Simulation summary

HSE06 run on zinc blende Si0.5Ge0.5, Hg-for-Si substitution, atomically ordered alloy, global-minimum geometry for each charge state q (remark: not checked against measurements) finished: transition level above the valence band top at a hydrostatic volume change of -1.5% (-1/-2) = 0.636 eV, transition level above the valence band top at a hydrostatic volume change of +1.5% (-1/-2) = 0.628 eV, transition level above the valence band top at -2% biaxial strain in the (001) plane in the most favourable orientation (-1/-2) = 0.608 eV, transition level above the valence band top at +2% biaxial strain in the (001) plane in the most favourable orientation (-1/-2) = 0.538 eV, transition level above the valence band top at -1% strain under uniaxial stress along [110] in the most favourable orientation (-1/-2) = 0.611 eV, transition level above the valence band top at +1% strain under uniaxial stress along [110] in the most favourable orientation (-1/-2) = 0.614 eV